{"compound": "zinc-blende AlP", "space_group": "F-43m", "system": "Mn on Al's site", "method": "DD-RSH-CAM", "remark": "this method missed its lab check", "highest stable charge [e]": 1, "lowest stable charge [e]": -1}
{"compound": "Zn4SeS3", "space_group": "P-43m, no. 215", "system": "niobium substitutional on zinc, an ordered alloy", "method": "HSE06", "remark": "a charge may not be stable", "highest stable charge [e]": 3}
{"compound": "InAlP2", "space_group": "P-4m2", "system": "Mn on In's site", "method": "HSE06", "remark": "this method missed its lab check", "highest stable charge [e]": 0.00, "lowest stable charge [e]": -1}
{"compound": "ZnMgSe2", "space_group": "P-4m2, no. 115", "system": "vanadium substitutional on zinc, an ordered alloy", "method": "r²SCAN+rVV10 with HSE06 band edges", "remark": "this method missed its lab check", "highest stable charge [e]": 1, "lowest stable charge [e]": 0.00}
{"compound": "Ga7AlAs8", "space_group": "F-43m", "system": "interstitial F, an ordered alloy", "method": "HSE06", "remark": "a lower state may be missing; this method missed its lab check", "highest stable charge [e]": 1, "lowest stable charge [e]": -1}
{"compound": "2H-molybdenum diselenide", "system": "silver interstitial", "method": "DD-RSH-CAM", "remark": "a lower state may be missing; a further charge may be stable; this method missed its lab check", "highest stable charge [e]": 1, "lowest stable charge [e]": 0.00}
{"compound": "Al8SbAs7", "space_group": "F-43m, no. 216", "system": "chlorine substitutional on arsenic, an ordered alloy, on the 24g site with 4 Al neighbours at a mean 2.47 Å", "method": "DD-RSH-CAM", "highest stable charge [e]": 2, "lowest stable charge [e]": 0.00}
{"compound": "Mg3CdTe4", "space_group": "P-43m", "system": "interstitial Pt, an ordered alloy", "method": "HSE06", "remark": "a lower state may be missing; a charge may not be stable; this method missed its lab check", "highest stable charge [e]": 2}
{"compound": "Zn7MgSe8", "space_group": "F-43m, no. 216", "system": "chromium interstitial, an ordered alloy", "method": "DD-RSH-CAM", "remark": "a lower state may be missing; a further charge may be stable; this method missed its lab check", "highest stable charge [e]": 2, "lowest stable charge [e]": 0.00}